First-principles data

Q: What does r²SCAN+rVV10 give for a Hg dopant on an In site in GaInSe₂ [Pmma] (1 of 8 replaced) (remark: doubtful: the moment doesn't fit the electron count, so bands are partly filled on this k-mesh)?
A: The total spin moment ms of the cell is 0.556 μ_B and the largest single-site spin moment (m_max) is 0.040 μ_B.

Q: What does SCAN give for a neutral vanadium vacancy in VBiSrO₅ [P1̄] (32-atom supercell)?
A: The total spin moment ms of the cell is 1 μ_B and the largest single-site spin moment (m_max) is 0.374 μ_B.

Task: estimate the r²SCAN+D3(BJ) result for a neutral Cl vacancy in AlSCl [P21/m] (48-atom cell).
Answer: total spin moment ms of the cell 1 μ_B and largest single-site spin moment (m_max) 0.294 μ_B

Q: What does DFT (LDA) give for a Ta dopant on a Cu site (site 2 of 2) in ZnCu₂GeTe₄ [I4̄] (1 of 8 replaced) (remark: doubtful)?
A: The total spin moment ms of the cell is 0.210 μ_B and the largest single-site spin moment (m_max) is 0.033 μ_B.